First-principles data

## Ta2W (space group I4/mmm), (001) surface, 9.8 Å film
r2SCAN meta-GGA results
workfunction: 3.99 eV